First-principles data

TiYAl2O6 (P4/mmm) was studied in DFT-PBE, where its crystallographic density D_x equals 4.811 g/cm^3, its average nearest-neighbor distance ⟨d_NN⟩ equals 1.986 Å, its unit cell dimension a equals 5.193 Å, its unit cell dimension c equals 3.670 Å and its average nearest-neighbor distance at the 12-coordinate Ti site equals 2.586 Å.
Within DFT-PBE, F3 Nb1 Rb1 (Pm-3m) (ε_[110] = -1.2%, uniaxial) is found to have a crystallographic density D_x of 4.728 g/cm^3, an average nearest-neighbor distance ⟨d_NN⟩ of 2.351 Å, a minimum first-shell distance around Rb of 3.043 Å, a d_max from Rb to its first coordination shell of 3.119 Å and a mean transverse strain ε_trans of 0.613 %.
Within DFT-PBE, La3AlB (Pm-3m) is found to have a crystallographic density D_x of 5.090 g/cm^3, an average nearest-neighbor distance ⟨d_NN⟩ of 2.866 Å, a unit cell dimension a of 5.293 Å and an average nearest-neighbor distance at the 6-coordinate B site of 2.646 Å.
Cu3 In1 (Pm-3m) was studied in DFT-r2SCAN, where its crystallographic density D_x equals 9.147 g/cm^3, its average nearest-neighbor distance ⟨d_NN⟩ equals 2.696 Å, its unit cell dimension a equals 3.813 Å and its average nearest-neighbor distance at the 12-coordinate Cu site equals 2.696 Å.
LiNbMoO6 (R3) was studied in DFT-PBE, where its crystallographic density D_x equals 4.395 g/cm^3, its average nearest-neighbor distance ⟨d_NN⟩ equals 1.859 Å, its unit cell dimension a equals 5.270 Å, its unit cell dimension c equals 13.75 Å and its average nearest-neighbor distance at the 6-coordinate Mo site equals 1.947 Å.
Within DFT-PBE, Cr1 O6 W1 (Pmma) is found to have a crystallographic density D_x of 4.719 g/cm^3, an average nearest-neighbor distance ⟨d_NN⟩ of 1.740 Å, a unit cell dimension a of 7.223 Å, a b-axis lattice constant of 7.190 Å, a unit cell dimension c of 4.496 Å and an average nearest-neighbor distance at the 5-coordinate Cr site of 1.766 Å.
O5 Ta2 (I4/mmm) was studied in DFT-PBEsol, where its crystallographic density D_x equals 5.551 g/cm^3, its unit cell dimension a equals 5.251 Å and its unit cell dimension c equals 9.588 Å. When O5 Ta2 (α, orthorhombic (low)) is measured, the density is 8.3 g/cm³.
Within DFT-PBEsol, Mg1 Te2 Zn1 (P3m1) is found to have a crystallographic density D_x of 4.678 g/cm^3, an average nearest-neighbor distance ⟨d_NN⟩ of 2.683 Å, a unit cell dimension a of 4.400 Å, a unit cell dimension c of 14.61 Å and an average nearest-neighbor distance at the 4-coordinate Te site of 2.711 Å.
Hf1 N2 V1 (P4/mmm) was studied in DFT-PBEsol, where its crystallographic density D_x equals 10.56 g/cm^3, its average nearest-neighbor distance ⟨d_NN⟩ equals 2.163 Å, its unit cell dimension a equals 3.059 Å, its unit cell dimension c equals 4.325 Å and its average nearest-neighbor distance at the 6-coordinate Hf site equals 2.163 Å.
Within DFT-PBEsol, Hg6 Mg2 S1 Se1 Te6 (R3m) is found to have a crystallographic density D_x of 6.881 g/cm^3, an average nearest-neighbor distance ⟨d_NN⟩ of 2.671 Å, a unit cell dimension a of 8.959 Å, a unit cell dimension c of 22.17 Å and an average nearest-neighbor distance at the 4-coordinate Mg site of 2.727 Å.
Bi1 Ga1 (P6_3/mmc) was studied in DFT-PBE, where its crystallographic density D_x equals 8.573 g/cm^3, its average nearest-neighbor distance ⟨d_NN⟩ equals 3.015 Å, its unit cell dimension a equals 4.036 Å, its unit cell dimension c equals 7.653 Å and its minimum distance from Bi to any other atom equals 3.015 Å.
TiGe2O6 (C222) was studied in DFT-PBEsol, where its crystallographic density D_x equals 3.015 g/cm^3, its average nearest-neighbor distance ⟨d_NN⟩ equals 1.747 Å, its unit cell dimension a equals 5.412 Å, its b-axis lattice constant equals 9.735 Å, its unit cell dimension c equals 6.045 Å and its average nearest-neighbor distance at the 4-coordinate Ti site equals 1.798 Å.
Within DFT-PBEsol, MgCu3O4 (P3m1) is found to have a crystallographic density D_x of 5.131 g/cm^3, an average nearest-neighbor distance ⟨d_NN⟩ of 1.929 Å, a unit cell dimension a of 3.171 Å, a unit cell dimension c of 10.37 Å and an average nearest-neighbor distance at the 4-coordinate Cu site of 1.942 Å.
C3 Ta2 Zr1 (Cmcm) was studied in DFT-PBEsol, where its crystallographic density D_x equals 11.79 g/cm^3, its average nearest-neighbor distance ⟨d_NN⟩ equals 2.225 Å, its unit cell dimension a equals 4.511 Å, its b-axis lattice constant equals 13.53 Å, its unit cell dimension c equals 4.514 Å and its average nearest-neighbor distance at the 6-coordinate Zr site equals 2.269 Å.
Within DFT-PBEsol, C1 Nb1 (P6_3/mmc) is found to have a crystallographic density D_x of 7.936 g/cm^3, an average nearest-neighbor distance ⟨d_NN⟩ of 2.224 Å, a unit cell dimension a of 3.094 Å, a unit cell dimension c of 5.296 Å and a minimum distance from Nb to any other atom of 2.224 Å. In the lab, C1 Nb1 (NaCl type, Fm-3m) shows a density of 7.85 g/cm³ (X-ray density).
Ba2CuTe3 (P-6) was studied in DFT-PBEsol, where its crystallographic density D_x equals 4.238 g/cm^3, its average nearest-neighbor distance ⟨d_NN⟩ equals 2.778 Å, its unit cell dimension a equals 7.903 Å, its unit cell dimension c equals 5.223 Å and its mean distance between the Te site and its first-shell neighbors equals 2.473 Å.
Within DFT-PBEsol, Nb1 Ti1 (Cmmm) is found to have a crystallographic density D_x of 6.927 g/cm^3, an average nearest-neighbor distance ⟨d_NN⟩ of 2.798 Å, a unit cell dimension a of 3.218 Å, a b-axis lattice constant of 4.581 Å, a unit cell dimension c of 4.579 Å and a minimum distance from Nb to any other atom of 2.798 Å.
K1 La1 O6 Sc1 Ta1 (P4mm) was studied in DFT-PBEsol, where its crystallographic density D_x equals 6.331 g/cm^3, its average nearest-neighbor distance ⟨d_NN⟩ equals 2.127 Å, its unit cell dimension a equals 4.000 Å, its unit cell dimension c equals 8.196 Å and its average nearest-neighbor distance at the 6-coordinate Sc site equals 2.078 Å.
Within DFT-PBE, NbP4 (P4/mmm) is found to have a crystallographic density D_x of 4.297 g/cm^3, an average nearest-neighbor distance ⟨d_NN⟩ of 2.303 Å, a unit cell dimension a of 5.122 Å, a unit cell dimension c of 3.193 Å and an average nearest-neighbor distance at the 5-coordinate P site of 2.508 Å.
In2 Ir1 Li1 (Fm-3m) was studied in DFT-PBEsol (remark: doubtful), where its crystallographic density D_x equals 10.67 g/cm^3.
Within DFT-PBE, La1 O3 Sc1 (P-3m1) is found to have a crystallographic density D_x of 5.506 g/cm^3, an average nearest-neighbor distance ⟨d_NN⟩ of 2.238 Å, a unit cell dimension a of 3.713 Å, a unit cell dimension c of 11.71 Å and an average nearest-neighbor distance at the 4-coordinate Sc site of 2.156 Å. In the lab, La1 O3 Sc1 (perovskite, Pnma) shows a density of 5.786 g/cm³ (from unit-cell volume).
Within DFT-PBEsol, Ag1 Cu1 I3 K1 (Pmm2) is found to have a crystallographic density D_x of 5.052 g/cm^3, an average nearest-neighbor distance ⟨d_NN⟩ of 2.833 Å, a unit cell dimension a of 4.317 Å, a b-axis lattice constant of 4.339 Å, a unit cell dimension c of 10.37 Å and an average nearest-neighbor distance at the 4-coordinate Cu site of 2.595 Å.
Ag1 Al1 Nb12 Pt2 (P2/m) was studied in DFT-PBE, where its crystallographic density D_x equals 9.698 g/cm^3, its average nearest-neighbor distance ⟨d_NN⟩ equals 2.659 Å, its unit cell dimension a equals 7.350 Å, its b-axis lattice constant equals 5.184 Å, its unit cell dimension c equals 7.370 Å and its angle β between the conventional lattice vectors a and c equals 90.13 degrees.
Ti4AlC2Bi (P-6m2) was studied in DFT-PBEsol, where its crystallographic density D_x equals 6.427 g/cm^3, its average nearest-neighbor distance ⟨d_NN⟩ equals 2.323 Å, its unit cell dimension a equals 3.149 Å, its unit cell dimension c equals 13.59 Å and its average nearest-neighbor distance at the 12-coordinate Bi site equals 3.068 Å.